First-principles data

titanium rhodium silicide (TiRhSi) in Pnma, #62 was studied in r2SCAN, where its unit-cell edge length a equals 6.256 Å, its lattice constant b equals 3.805 Å, its c-axis length equals 7.222 Å, its ρ equals 6.911 g/cm3, its average nearest-neighbor distance ⟨dNN⟩ equals 2.478 Å and its shortest interatomic distance d_min equals 2.377 Å. intermetallic LaPdAuIn in R3m, #160 was studied in r2SCAN, where its unit-cell edge length a equals 4.749 Å, its c-axis length equals 14.25 Å, its ρ equals 9.970 g/cm3, its average nearest-neighbor distance ⟨dNN⟩ equals 2.848 Å and its shortest interatomic distance d_min equals 2.758 Å. Within r2SCAN, the point defect P(N) in NaBa₄B₃N₆ in Im3̄m, #229 (on 1 of 12 sublattice sites) is found to have a unit-cell edge length a of 8.045 Å, a mean distance between the dopant and the closest atom of 1.754 Å and a relative variation of the volume per atom of 5.101 %. scandium bismuth telluride (Sc₅Bi₄Te) in I4/mmm, #139 was studied in r2SCAN, where its unit-cell edge length a equals 4.235 Å, its c-axis length equals 29.95 Å, its ρ equals 7.346 g/cm3, its average nearest-neighbor distance ⟨dNN⟩ equals 2.986 Å and its average nearest-neighbor distance around Bi (CN = 6) equals 2.995 Å.